Task: estimate the r²SCAN+rVV10 result for one In atom on defect-free freestanding single-layer InSe (at the energy maximum along the penetration reaction coordinate).
Answer: deformation energy of the sheet 4.37 eV

Q: What does r²SCAN+rVV10 give for a single Se atom on suspended monolayer h-BN with a tetravacancy formed by removing one N and its three nearest neighbours, its 6 edge atoms substituted by O (activated complex for permeation)?
A: The sheet deformation energy is 0.35 eV and the total magnetization is 2 μB.

Task: estimate the r²SCAN+rVV10 result for one He atom on free-standing graphene with a four-atom hole (one C and its three neighbours) (activated complex for permeation).
Answer: sheet deformation energy 0.01 eV

Task: estimate the r²SCAN+rVV10 result for one C atom on free-standing monolayer 1H-WSe2 with one Se vacancy in the upper face (at the transition state for passing through) (remark: bonds of the sheet break open).
Answer: sheet deformation energy 3.30 eV and total magnetization 0.00 μB

Task: estimate the r²SCAN+rVV10 result for one Cr atom on defective free-standing monolayer 1H-MoS2 (a single V_S in the upper face) under 4% biaxial tension (at the energy maximum along the penetration reaction coordinate) (remark: the top is a crossing of two electronic states).
Answer: deformation energy of the sheet 3.72 eV